DFT results

Within r²SCAN+rVV10, CaTe (space group P63/mmc, No. 194) is found to have a heat of formation of -1.88 eV atom⁻¹. Experimentally, CaTe (NaCl type, Fm-3m) has a formation enthalpy of -65 kcal/mol (298 K). Within r²SCAN, F6K2Tl2Zn (space group C2/m, No. 12) is found to have a heat of formation of -2.44 eV atom⁻¹. SrIr6In6 (space group Immm) was studied in r²SCAN, where its heat of formation equals -0.25 eV atom⁻¹. Co4Ni8Rh (space group C2/m, No. 12) was studied in r²SCAN, where its heat of formation equals 0.01 eV atom⁻¹. Within r²SCAN, O12Pr3Sb5 (space group I-43m, No. 217) is found to have a heat of formation of -2.32 eV atom⁻¹. BaFGaSb (space group P4/nmm, No. 129) was studied in r²SCAN+rVV10, where its heat of formation equals -1.94 eV atom⁻¹. MgRh5 (space group Cmmm, No. 65) was studied in r²SCAN, where its heat of formation equals -0.12 eV atom⁻¹. F8NiSr2 (space group C2/m, No. 12) was studied in r²SCAN+U, where its heat of formation equals -3.04 eV atom⁻¹. AlAuCaSr (space group Amm2, No. 38) was studied in r²SCAN, where its heat of formation equals -0.51 eV atom⁻¹. CoLa2O5Rb (space group P4/mbm, No. 127) was studied in r²SCAN+U, where its heat of formation equals -2.69 eV atom⁻¹. Br6Cs2Li2Sr (space group C2/m, No. 12) was studied in r²SCAN+rVV10, where its heat of formation equals -1.99 eV atom⁻¹. Ga2GeY5 (space group I4/mcm, No. 140) was studied in r²SCAN, where its heat of formation equals -0.68 eV atom⁻¹. CuNiTi (space group I4mm, No. 107) was studied in r²SCAN, where its heat of formation equals -0.31 eV atom⁻¹. Ir2SbY5 (space group I4/mcm, No. 140) was studied in r²SCAN, where its heat of formation equals -0.91 eV atom⁻¹. LiNiCo2F8 (space group Cmmm) was studied in r²SCAN+U, where its heat of formation equals -2.41 eV atom⁻¹. Within r²SCAN, Ag3CuZn4 (space group P4/mmm, No. 123) is found to have a heat of formation of -0.05 eV atom⁻¹. Np3Rb3S8U (space group R-3m, No. 166) was studied in r²SCAN+rVV10, where its heat of formation equals -1.90 eV atom⁻¹. Within r²SCAN+rVV10, Rb2NaBiBr6 (space group P21/c) is found to have a heat of formation of -1.52 eV atom⁻¹. Within r²SCAN+rVV10, AgSe3Te2 (space group Immm, No. 71) is found to have a heat of formation of 0.02 eV atom⁻¹. Within r²SCAN+U, K2NpF6 (space group Immm) is found to have a heat of formation of -3.64 eV atom⁻¹. La4PdPTe2 (space group P2/m) was studied in r²SCAN+rVV10, where its heat of formation equals -1.55 eV atom⁻¹. Within r²SCAN+rVV10, CmH2At (space group R-3m, No. 166) is found to have a heat of formation of -0.87 eV atom⁻¹. UFe3B2 (space group P6/mmm) was studied in r²SCAN, where its heat of formation equals -0.24 eV atom⁻¹. Within r²SCAN+U+rVV10, CaCl8Fe2Rb (space group C2/m, No. 12) is found to have a heat of formation of -1.65 eV atom⁻¹. Within r²SCAN, Hf3N8Sc3Ta (space group R-3m, No. 166) is found to have a heat of formation of -1.92 eV atom⁻¹. Within r²SCAN, La15MgY4 (space group P4/mmm, No. 123) is found to have a heat of formation of -0.02 eV atom⁻¹. FeNa4O6Sb (space group C2, No. 5) was studied in r²SCAN+U, where its heat of formation equals -1.89 eV atom⁻¹. UFe5Sn (space group Pnma) was studied in r²SCAN, where its heat of formation equals -0.01 eV atom⁻¹. Within r²SCAN+U, CuH6O6Sr2 (space group P21/c, No. 14) is found to have a heat of formation of -1.71 eV atom⁻¹. Within r²SCAN, CrGeNi14 (space group P4/mmm, No. 123) is found to have a heat of formation of -0.03 eV atom⁻¹. CsPuCl4 (space group P21/c) was studied in r²SCAN+rVV10, where its heat of formation equals -2.43 eV atom⁻¹. BiLa12Si6 (space group Im-3, No. 204) was studied in r²SCAN, where its heat of formation equals -0.65 eV atom⁻¹.